Computed values

## K2HgSnTe4 (space group I-42m)
PET-OMAD-S (machine-learned potential) results
remark: without LO-TO splitting
ω_max(Γ): 184 cm⁻¹

## BeCdSe2 (space group Cm, #8)
PET-OMAD-S (machine-learned potential) results
remark: without LO-TO splitting
ω_max(Γ): 499 cm⁻¹

## WMo3O12 (space group P1, #1)
r2SCAN meta-GGA results
remark: without LO-TO splitting
ω_max(Γ): 1038 cm⁻¹

## IrCoCu2Al4 (space group Cmm2)
DFT (PBEsol) results
remark: without LO-TO splitting
ω_max(Γ): 518 cm⁻¹

## cubic antiperovskite AuCa3N
HSE06 hybrid DFT results
remark: without LO-TO splitting
ω_max(Γ): 322 cm⁻¹

## B7NP6 (space group R3, #146)
GFN1-xTB (tight binding) results
remark: without LO-TO splitting
ω_max(Γ): 823 cm⁻¹

## Ta3Nb2 (space group C2/m, #12)
r2SCAN meta-GGA results
remark: without LO-TO splitting
ω_max(Γ): 179 cm⁻¹

## AlPt2Sr (space group R-3m, #166)
PET-MAD-S 1.6 (machine-learned potential) results
remark: without LO-TO splitting
ω_max(Γ): 325 cm⁻¹

## Co3Mo (space group Pm-3m, #221)
DFT-LDA results
remark: without LO-TO splitting
ω_max(Γ): 257 cm⁻¹

## Na6K3As2P (space group Immm, #71), -1.5% (010) biaxial strain
HSE06 hybrid DFT results
remark: without LO-TO splitting
ω_max(Γ): 209 cm⁻¹

## Bi3Mg4Cs (space group P4/mmm, #123)
DFT (PBEsol) results
remark: without LO-TO splitting
ω_max(Γ): 255 cm⁻¹

## GdCsO2 (space group P63/mmc, #194)
MACE-MPA-0 (machine-learned potential) results
remark: without LO-TO splitting
ω_max(Γ): 426 cm⁻¹